With DD-RSH-CAM, we obtain for C4 Si3 Ti1 in P3m1 (under 2.5 GPa) a theoretical band-gap energy of 1.72 eV.
With DFT (r2SCAN), we obtain for MgCd3Se4 in C2/m a unit-cell parameter a of 13.22 Å, a length of lattice vector b of 3.986 Å, a c-axis length of 6.909 Å, a crystal density of 6.273 g/cm³, an avg. NN distance r_NN of 2.795 Å and a conventional unit-cell parameter β of 99.98 degrees.
Calculations on Be1 Ca7 in P-6m2 with DFT (PBEsol) (remark: doubtful: the cell and its end members may not have kept one structure) yield a mixing energy relative to Be and Ca in the P63/mmc structure of 250.4 meV atom⁻¹.
With rVV10, we obtain for FeTe in Fm-3m (remark: not the ground state) an average DOS within approximately ±0.2 eV of the Fermi level of 2.618 states/eV per atom, a ⟨v_F⟩ of 1.850 10⁵ m/s, a spin polarization near the Fermi level of -80.33 % and a maximum site-projected spin moment of 2.744 Bohr magnetons. When FeTe (P4/nmm) is measured, the ordered moment is 2 μB (for Fe).
Calculations on C1 La1 Mo2 Si2 in P4/mmm with PET-OMAD-S (machine-learned potential) yield a minimum optical phonon frequency ω_min at the Γ point (imaginary modes negative) of 112.4 cm-1.
Calculations on Br6 Cs1 V1 in C2/m with DFT (PBEsol) yield a theoretical E_g^dir of 0.281 eV.
Calculations on Ca1 Ge1 Pt1 in P6₃/mmc with GAM (remark: doubtful: it relaxed to a cell whose proportions differ from the given one's by over 8%) yield an average DOS within approximately ±0.2 eV of the Fermi level of 0.485 states/eV per atom.
With DFT (r2SCAN), we obtain for Cu1 Eu2 P2 Pd1 in P-6m2 an average volume per atom of 20.1 A^3/atom.
With r2SCAN+SOC, we obtain for Ge1 Si1 Ti2 Y2 in Imma an E_f of -0.76 eV/atom.
With SevenNet-0 (machine-learned potential), we obtain for Ag1 Eu1 F1 Te1 in P4/nmm a bulk modulus of 53 GPa.
With hybrid DFT (HSE06), we obtain for Ca1 Mn1 O6 Si2 in R-3 (-2% axial strain in the [11-20] direction) a maximum site-projected spin moment of 4.471 Bohr magnetons, a strain energy of 1.847 meV atom⁻¹ and a σ (uniaxial, tension positive) of -2.317 GPa.
With DFT (PBEsol), we obtain for cristobalite-type BAsO4 in I-4 (+2.4% biaxial strain in the (110) plane) a minimum optical phonon frequency ω_min at the Γ point (imaginary modes negative) of 186.9 cm-1, a mean phonon thermal conductivity κ_ph at a temperature of 300 K of 35.17 W/mK, a κ_ph(300 K) perpendicular to the c axis of 36.30 W/mK, a lattice thermal conductivity parallel to c (300 K) of 32.92 W/mK and a direction-averaged lattice contribution to the thermal conductivity at room temperature with every element isotopically pure of 35.25 W/mK.
With hybrid DFT (HSE06), we obtain for Sn3S2Te in P-3m1 a theoretical band-gap energy of 0.00 eV.
With DFT (r2SCAN), we obtain for Ge2 Na2 O5 in C2/m a minimum optical phonon frequency ω_min at the Γ point (imaginary modes negative) of -122.6 cm-1, a direction-averaged optical dielectric constant of 2.958 and a static refractive index n(0) averaged over directions of 1.720.
With DFT (PBEsol), we obtain for Ni1 Pt3 in Pmmm an average DOS within approximately ±0.2 eV of the Fermi level of 1.783 states/eV per atom, a ⟨v_F⟩ of 2.747 10⁵ m/s, a spin polarization near the Fermi level of -23.44 % and a maximum site-projected spin moment of 0.601 Bohr magnetons.
Calculations on B2 Ba1 Hf1 O6 in R-3 with PET-MAD-S 1.6 (machine-learned potential) yield a minimum optical phonon frequency ω_min at the Γ point (imaginary modes negative) of 69.49 cm-1.
With LAK, we obtain for Mo1 Ni3 Zn2 in P4/mmm (remark: doubtful: it includes the strain energy of another functional's geometry) an E_f of -0.07 eV/atom.
Calculations on B1 Lu1 Ru3 in Pm-3m with HISS+SOC yield a bulk modulus of 229 GPa.
Calculations on Ga1 Li1 Pd1 Ti1 in F-43m with DFT (PBEsol) yield a minimum optical phonon frequency ω_min at the Γ point (imaginary modes negative) of 186.6 cm-1, a direction-averaged optical dielectric constant of 23.05, a static refractive index n(0) averaged over directions of 4.801 and a linear birefringence (e-ray index minus o-ray index) of 0.000.
Calculations on Bi1 Ga2 La1 O6 in Imm2 with DFT (r2SCAN) yield a static k value of 71.9.
Calculations on F6 Hg1 Si1 in R-3 with DFT (LDA) yield an average volume per atom of 11.6 A^3/atom.
Calculations on Li1 O6 Sc2 Ta1 in P2₁/c with DFT (PBEsol) yield an electron effective mass of 1.56 m0.
Calculations on Hg4 Pb1 S3 Se2 in C2/m with DFT (PBEsol) yield an average DOS within approximately ±0.2 eV of the Fermi level of 0.179 states/eV per atom.
Calculations on Mo2Si2C in P63/mmc with BEEF-vdW yield an average volume per atom of 14.0 A^3/atom.
With DFT (PBEsol), we obtain for Ge1 Mo4 Si7 in Pmm2 an average DOS within approximately ±0.4 eV of the Fermi level of 0.129 states/eV per atom, an arithmetic mean of the Voigt and Reuss shear moduli of 186.5 GPa, an aggregate Young's modulus Y (VRH) of 433.6 GPa, a Poisson's ratio (Hill) of 0.163, a longitudinal wave velocity of the polycrystalline aggregate of 8.302 km/s and a v_t (polycrystal) of 5.270 km/s.
With hybrid DFT (HSE06), we obtain for Cd3 Pb1 Se4 in Pmmm a minimum optical phonon frequency ω_min at the Γ point (imaginary modes negative) of -38.51 cm-1.
With DFT (r2SCAN), we obtain for H4 K1 Pt2 Rb3 in P-4m2 (-0.8% axial strain in the [100] direction) an average volume per atom of 26.0 A^3/atom.
With r2SCAN+SOC, we obtain for Ba1 Be1 Ca1 Sb2 in Cmc2₁ an average volume per atom of 30.1 A^3/atom.
With mTASK, we obtain for RbCrSe2 in R3m a maximum site-projected spin moment of 3.619 Bohr magnetons.
Calculations on S1 Zr2 in P-3m1 with hybrid DFT (HSE06) yield an average DOS within approximately ±0.2 eV of the Fermi level of 0.271 states/eV per atom and a ⟨v_F⟩ of 5.151 10⁵ m/s.
With HLE16, we obtain for Al6 As1 In1 P6 in R3m an electron effective mass of 0.46 m0.
With MACE-MPA-0+D3(BJ) (machine-learned potential), we obtain for Al2 Ca2 Se5 in P-3m1 (+1.5% equibiaxial strain in (0001), other strain components zero) a strain energy of 3.425 meV atom⁻¹ and a mean in-plane stress (negative in compression) of 1.371 GPa.